DFT results

[RPBE//rev-vdW-DF2] reaction H2* → 2 H* on Si-terminated Mo3Si(110) precovered with 17.7 H per nm², A = 1.35 nm² (remark: the layer rearranges into a higher form than its reference, and a lower one may exist; an adsorbed state may be short-lived; the search may have missed a lower arrangement of the layer): reverse reaction barrier with respect to separately adsorbed products = 0.33 eV
[RPBE//rev-vdW-DF2] the reaction CH3CH2OH* → CH2CH2OH* + H* on Ir(111) precovered with 1.9 hfac per nm², 1.61 nm² cell, hfac: hexafluoroacetylacetonate: reverse reaction barrier with respect to separately adsorbed products = 0.25 eV
[rev-vdW-DF2] decomposition of adsorbed HCOOH to adsorbed HCO and adsorbed OH on Mo(321) with 7.2 preadsorbed Cl atoms per nm², A = 1.11 nm² (remark: this method missed its lab check on clean surfaces' barriers): reverse reaction barrier with respect to separately adsorbed products = 1.97 eV, transition-state destabilization relative to the clean surface, both energies referenced to the gas (positive = less stable) = 0.92 eV
[optB88-vdW//rev-vdW-DF2] SiH2Cl2* dissociation to SiH2Cl* + Cl* over I-precovered (5.9 nm⁻²), Si-terminated C54-TiSi2(111), A = 1.36 nm² (remark: the same calculation in rev-vdW-DF2 missed its lab check on clean surfaces' barriers; the surface itself rearranges; the layer has a lower arrangement that the search missed; counts from the reactant's rearranged layer; the saddle is mainly another motion than the bond's breaking): reverse reaction barrier with respect to separately adsorbed products = 1.16 eV
[optB88-vdW//rev-vdW-DF2] reaction H2O* + O* → 2 OH* on Al/Co-terminated CoAl(110) precovered with 6.6 AlCl per nm², A = 0.91 nm² (remark: the same calculation in rev-vdW-DF2 missed its lab check on clean surfaces' barriers): reverse reaction barrier with respect to separately adsorbed products = 0.53 eV, transition-state destabilization relative to the clean surface, both energies referenced to the gas (positive = less stable) = 0.46 eV
[RPBE//rev-vdW-DF2] SiH2Cl2* → SiH2Cl* + Cl* on NiSi(111) (Ni/Si-terminated) with 1.9 nm⁻² of preadsorbed N,N'-dimethylacetamidinate, 1.54 nm² cell, Me-amd: N,N'-dimethylacetamidinate (remark: the layer rearranges into a higher form than its reference, and a lower one may exist; the search may have missed a lower arrangement of the layer; getting through the layer probably has a higher barrier; an earlier saddle may be higher): reverse reaction barrier with respect to separately adsorbed products = 2.30 eV
[RPBE//rev-vdW-DF2] Si2H6* → SiH3SiH2* + H* elementary reaction on Si-terminated IrSi ((011) facet, axes b < a < c) with an F precoverage of 5.1 per nm², A = 1.57 nm² (remark: a bond is so stretched that an adsorbate may be little more than its pieces): reverse reaction barrier with respect to separately adsorbed products = 1.72 eV
[rev-vdW-DF2] conversion of molecularly adsorbed H2 to 2 surface-bound H atoms on Si-terminated WSi2(112) (tetragonal phase, preadsorbed H areal density 9.6 nm⁻²), A = 1.24 nm² (remark: this method missed its lab check on clean surfaces' barriers; the layer rearranges into a higher form than its reference, and a lower one may exist): reverse reaction barrier with respect to separately adsorbed products = 1.27 eV
[RPBE//rev-vdW-DF2] loss of one H atom from adsorbed CH3CH2OH to the Ru(0001) surface, leaving CH3CH2O* and H*, at a CH3 precoverage of 5.9 per nm², A = 1.02 nm²: reverse reaction barrier with respect to separately adsorbed products = 1.38 eV
[optB88-vdW//rev-vdW-DF2] CH2CHCH2* → CH2CHCH* + H* step on a RhSi(011) surface (MnP type, b < a < c) terminated by Si and precovered with 10.1 Si atoms per nm², A = 1.58 nm² (remark: the same calculation in rev-vdW-DF2 missed its lab check on clean surfaces' barriers; the surface itself rearranges; the search may have missed a lower arrangement of the layer): reverse reaction barrier with respect to separately adsorbed products = 2.19 eV, transition-state destabilization relative to the clean surface, both energies referenced to the gas (positive = less stable) = 0.62 eV
[rev-vdW-DF2] the reaction SiH2I2* → SiH2I* + I* on Si-terminated NbSi2(10-12) precovered with 7.8 CH3O per nm², 1.53 nm² cell (remark: this method missed its lab check on clean surfaces' barriers; the surface itself rearranges; the layer rearranges into a higher form than its reference, and a lower one may exist; an adsorbed state may be short-lived; the saddle has no imaginary mode on a rigid slab): reverse reaction barrier with respect to separately adsorbed products = 2.08 eV
[r²SCAN+rVV10//rev-vdW-DF2] reaction AlH(CH3)2* → AlH(CH3)* + CH3* on Al/Ni-terminated NiAl(110) precovered with 3.0 (EtCp) per nm², A = 1.64 nm² (remark: the same calculation in rev-vdW-DF2 missed its lab check on clean surfaces' barriers; an adsorbed state may be short-lived; the saddle has no imaginary mode on a rigid slab): reverse reaction barrier with respect to separately adsorbed products = 0.26 eV
[RPBE//rev-vdW-DF2] elementary step SiH3CH3* ⟶ CH3* + SiH3* on NiSi2(111) (Si termination) precovered with 5.2 CH2CHCH2/nm², A = 1.15 nm² (remark: the surface itself rearranges; the layer has a lower arrangement that the search missed; the barrier may be too high, as the path starts above the reactants' lowest state; the layer rearranges into a higher form than its reference, and a lower one may exist; the search may have missed a lower arrangement of the layer): reverse reaction barrier with respect to separately adsorbed products = 3.17 eV
[r²SCAN+rVV10//rev-vdW-DF2] AlH(CH3)2* → Al(CH3)2* + H* on Cl-precovered Al/Rh-terminated RhAl(110) (5.9 Cl/nm²), A = 1.01 nm² (remark: the same calculation in rev-vdW-DF2 missed its lab check on clean surfaces' barriers; the layer rearranges into a higher form than its reference, and a lower one may exist): reverse reaction barrier with respect to separately adsorbed products = 0.24 eV, saddle-point energy with respect to the gaseous reactant = -2.49 eV
[RPBE//rev-vdW-DF2] the reaction NH3* → NH2* + H* on Rh(111) precovered with 11.9 F per nm², 1.01 nm² cell (remark: the layer rearranges into a higher form than its reference, and a lower one may exist): reverse reaction barrier with respect to separately adsorbed products = 0.39 eV
[rev-vdW-DF2] SiH2Cl2* → SiH2Cl* + Cl* elementary reaction on Si-terminated PtSi ((011) facet, axes b < a < c) with an Pt precoverage of 17.7 per nm², A = 1.58 nm² (remark: this method missed its lab check on clean surfaces' barriers; an adsorbed state may be short-lived; the path may rise further; only an estimate, as no saddle converged; further bonds break past the saddle): reverse reaction barrier with respect to separately adsorbed products = 0.87 eV
[RPBE//rev-vdW-DF2] reaction AlH(CH3)2* → AlH(CH3)* + CH3* on Al/Sc-terminated Al3Sc(111) precovered with 2.5 Me-amd per nm², 2.03 nm² cell, Me-amd: N,N'-dimethylacetamidinate (remark: the barrier may be too high, as the path starts above the reactants' lowest state; the surface itself rearranges; the layer rearranges into a higher form than its reference, and a lower one may exist; the top lies below the separated reactants or products): reverse reaction barrier with respect to separately adsorbed products = -0.02 eV, saddle-point energy with respect to the gaseous reactant = -0.23 eV